GdTe$_2$O$_5$Cl (space group No. 123)
functional: r2SCAN+rVV10
largest atomic moment: 6.91 μB
magnetisation: 0.00 T
lead of parallel spins over the best other order: -1 meV per magnetic atom

PtAl2Te4 (space group I4/m)
functional: DFT-r2SCAN
shear modulus: 21 GPa
Young's modulus: 48 GPa

KNiAsO$_4$ (space group No. 148)
functional: r2SCAN+rVV10
energy of formation: -1.63 eV per atom

Cs$_2$HgS$_2$ (space group No. 139)
functional: DFT-PBE
energy of formation: -0.91 eV per atom